{"formula": "TiPtS3Se", "sg": "Cm", "case": "neutral Ti vacancy (V_Ti), 36-atom cell, from the pure elements", "xc": "HSE06+D3(BJ)", "remark": "doubtful: it includes the strain energy of another functional's geometry", "formation energy [eV]": 6.64}
{"formula": "ordered MgGe0.5Si0.5As2", "sg": "I-4", "xc": "MS1", "orientationally averaged effective hole mass (harmonic average) [m₀]": 0.260}
{"formula": "Ba2CdAsBi(100) surface", "sg": "Cmc2_1", "case": "4.7 Å film", "xc": "GGA-PBEsol", "computed min. direct gap [eV]": 0.646}
{"formula": "Sc4SiAsS2", "sg": "P2/m", "case": "P-for-As substitution (P_As), 1 in 4", "xc": "r2SCAN meta-GGA", "a [Å]": 6.544, "unit-cell parameter b [Å]": 3.768, "cell parameter along the c axis [Å]": 6.574, "average distance from the dopant site to its 6 nearest neighbors [Å]": 2.632, "per-atom volume change ΔV/V0 [%]": -0.535}
{"formula": "TiSiSb", "sg": "P4/nmm", "xc": "r2SCAN meta-GGA", "a [Å]": 3.623, "cell parameter along the c axis [Å]": 8.195, "mass density [g/cc]": 6.105, "average nearest-neighbor distance ⟨dNN⟩ [Å]": 2.685, "minimum distance between any two atoms [Å]": 2.562}
{"formula": "Al2PSb", "sg": "Fdd2", "xc": "r2SCAN meta-GGA", "remark": "doubtful", "me* [m₀]": 0.33}
{"formula": "NaCuBrI(11-20) surface", "sg": "P3m1", "case": "6.5 Å film", "xc": "HISS", "computed energy band gap [eV]": 4.47}
{"formula": "Mg2FeRh4Ge", "sg": "P4/mmm", "case": "neutral Ge-on-Fe antisite, 32-atom cell, from the pure elements", "xc": "r2SCAN meta-GGA", "formation energy [eV]": -1.01}